Simulation summary

With r2SCAN+rVV10, we obtain for the reaction Ge-S + NH3 → Ge-NH2 + H-S of one molecule with one Ge-S bond in amorphous GeS2 (at one 2.22 Å bond picked as typical, with the attacked Ge bonded to 4 S, and the leaving S to 2 Ge at an angle of 100° to the bond) (remark: this method missed its lab check on reaction energies; a learned potential made the glass; other bonds change too) a reaction energy (from the free gas and the empty glass, negative if favourable) of 0.79 eV.
With rev-vdW-DF2, we obtain for the band of the bend of OH bonded to Si (mixed with the Si-O stretch of OH bonded to Si; one mode per cell) at the reacting site after the step O-H* + Ir(MeCp)(chd) → O-Ir(chd)* + MeCpH (chd = 1,3-cyclohexadiene) on Q³ α-cristobalite SiO2(101) surface (4.9 SiOH nm⁻²) (1.6 nm² surface cell) (remark: not checked against measurements; the product may have lower forms) an infrared intensity (per cell, field normal to the surface) of 2.3 km/mol.
With ωB97M-V/SMD//B3LYP-D4 with 12 explicit outer waters, we obtain for the aqueous equilibrium [Ge(OH)5]⁻ + C2H6O2 ⇌ [Ge(C2H4O2)(OH)3]⁻ + 2 H2O (ligand, in any protonation state: ethylene glycol) (remark: not checked against measurements, and ωB97M-V/SMD's mean absolute error on binding constants is 2.5 log units) a log10 of the equilibrium constant at 25 °C of 3.6 and a standard Gibbs energy of reaction at 25 °C of -20.6 kJ/mol.
With ωB97X-D3(BJ), we obtain for the reaction of NiClF with HF to form NiF2 and HCl in the gas phase a Ni-F distance (new bond in the first product) of 1.71 Å, a Ni-F Mayer bond order (new bond in the first product) of 0.91, a Hirshfeld charge on the Ni in the first product of 0.57 e, a H-Cl distance (new bond in the second product) of 1.28 Å and a H-Cl Mayer bond order (new bond in the second product) of 0.99.
Calculations on the gas-phase dissociative ionization e⁻ + IrCp(NH3) → IrCp + NH3⁺ + 2 e⁻ with CCSD(T)//ωB97X-D3(BJ) (remark: not checked against measurements) yield a thermochemical threshold energy at 0 K of 11.77 eV.
Calculations on palladium on the aluminum site in alpha-alumina (charge -2, spin 1/2, about C1 symmetry, nucleus: O with 3 Al at 1.78 to 1.88 Å and 1 Pd at 2.41 Å, 2.41 Å from the atom with the most spin) with DD-PBE0 on HSE06 geometries yield an isotropic ¹⁷O hyperfine coupling a of -12.6 MHz, an axial ¹⁷O hyperfine coupling b (A∥ = a + 2b) of -3.52 MHz, a quadrupole coupling eQVzz/h of ¹⁷O of 3.10 MHz and a net spin on the atom (in its Voronoi cell) of 0.017 electrons.
With GGA-PBEsol, we obtain for randomly placed Co atoms on Cu sites in Cu (space group Fm-3m) (12.0 per 100 lattice sites, begun with parallel moments) (remark: from only two cells) a typical distance from Co to the nearest Co of 2.41 Å, a typical distance from Co to the nearest Cu of 2.48 Å and a typical distance from Cu to the nearest Cu of 2.49 Å.
With RPBE on rescaled r2SCAN geometries, we obtain for an unsupported 3.08-nm-thick nanosheet with (100) faces, made of tantalum nitride (TaN) (space group Fm-3m, #225) (14 atomic layers thick, [011] transport direction, T = 300 K) (remark: not checked against measurements; partly reconstructed from the ideal cut) a ballistic conductance per width of 59.2 G₀/nm, a ballistic conductance per cross-sectional area of 1.48 ×10¹⁵ S/m², a ratio to the bulk's ballistic conductance per area of 0.914 and a ratio to the bulk's conductivity (at the same constant relaxation time) of 0.765.
With r2SCAN with a full core hole, we obtain for an O atom (neighbours Zn at 1.88 Å (which has 4 O), Zn at 1.98 Å (4 O), Zn at 2.12 Å (4 O), In at 2.30 Å (6 O)) in a-InZnO (In:Zn = 1:5) (melt-quench model no. 3, without defects, 1 eV smearing, energy calibration from the experimental ZnO peak position) (remark: not checked against measurements; a learned potential made the glass) a peak cross-section of the O K-edge absorption (1st of 4 peaks) of 0.89 Mb, a peak cross-section of the O K-edge absorption (2nd of 4 peaks) of 0.81 Mb, a peak cross-section of the O K-edge absorption (3rd of 4 peaks) of 0.52 Mb and a peak cross-section of the O K-edge absorption (4th of 4 peaks) of 0.46 Mb.
With r²SCAN, we obtain for an aluminum-on-arsenic antisite in aluminum arsenide (AlAs) (M_tot = 2 μ_B at q = 0, M_tot = 1 μ_B at q = -1) (remark: such barriers missed their lab check, and real ones can be far lower) a Marcus capture barrier (electron capture at charge 0) of 0.34 eV and a Marcus capture barrier (hole capture at charge -1) of 0.50 eV.
Calculations on the elementary step Si2H6* → SiH3SiH2* + H* on F-covered Mo(321) with 10.8 preadsorbed F atoms per nm² (supercell area of 1.11 nm²) with harmonic transition-state theory on r2SCAN+rVV10//rev-vdW-DF2 (remark: the same calculation in rev-vdW-DF2 missed its lab check on clean surfaces' barriers; an adsorbate has partly split; an adsorbed state may be short-lived; it may split as it lands; the saddle is mainly another motion than the bond's breaking) yield a log10 of the forward rate constant in s⁻¹ (200 °C) of 12.9, a log10 of the forward rate constant in s⁻¹ (300 °C) of 13.0 and a log10 of the forward rate constant in s⁻¹ (400 °C) of 13.0.
Calculations on an isolated [0001] nanowire with a diameter of 0.87 nm, made of niobium disilicide (NbSi2) (space group P6222, #180) (wire stoichiometry Nb9Si18, 27 atoms in the 1D unit cell) with r²SCAN (remark: partly reconstructed from the ideal cut; magnetic here, unlike the bulk, perhaps spuriously; functionals differ widely on its moments; another spin state competes; another spin state is nearly tied, and may conduct very differently) yield a largest atomic magnetic moment of 0.22 μB, a lowest atomic magnetic moment (negative if opposed to the largest) of -0.02 μB and a net sum of the atomic magnetic moments (per 27-atom cell) of 0.54 μB.
Calculations on HCHO adsorbed on the ZrAl3(110) surface, D0₂₃ structure, Al-terminated with rev-vdW-DF2 (remark: this method missed its lab check on binding energies) yield a harmonic free energy of adsorption at 10 Pa (200 °C) of -0.60 eV, a harmonic free energy of adsorption at 10 Pa (300 °C) of -0.35 eV and a harmonic free energy of adsorption at 10 Pa (400 °C) of -0.11 eV.
Calculations on an unsupported (111) nanosheet comprising 6 cationic layers of orthorhombic Pca21-ZrO2 (polar axis c, with 1 × (OH⁻ added on the positive face and H⁺ added on the negative face), doped with 1 La for Zr and 1 interstitial H per 46 Å² cell, dopants in the middle layers) with r2SCAN+rVV10 (remark: not checked against measurements; sensitive to the arrangement of H; the k-mesh can miss a band edge) yield an ionisation energy (polarization's positive face) of 6.52 eV, an ionisation energy (polarization's negative face) of 6.24 eV, an electron affinity (polarization's positive face) of 2.40 eV, an electron affinity (polarization's negative face) of 2.12 eV and a theoretical band gap (counting any surface states) of 4.12 eV.
Calculations on a PKA on the Al sublattice of aluminum antimonide (AlSb) (space group F-43m, #216) (struck atom bonded to 4 Sb, 144 atoms per cell, 0 K, momentum transfer along [-1 -0.72 0.65], 11° off the direction to a bonded atom, Sb lying 2.6 Å downrange at a lateral offset of 0.5 Å) with r2SCAN molecular dynamics (remark: not checked against measurements; from the kinematics of one head-on collision with a free atom) yield a minimum Xe ion energy to give the threshold recoil (for any lasting damage) of 31.8 eV and a minimum electron energy to give the threshold recoil (for any lasting damage) of 187 keV.
Calculations on Sn in place of one Ti atom 1.3 Å below the Si-terminated C49-TiSi2(021) surface (axes a < c < b, Sn relaxes off the site) with BEEF-vdW on rescaled rev-vdW-DF2 geometries (remark: the same calculation in rev-vdW-DF2 missed its lab check on pure metals; the real surface would probably be partly covered by its own adatoms) yield a substitution energy (Sn taken from solid α-Sn, Ti returned to solid Ti) of 2.30 eV.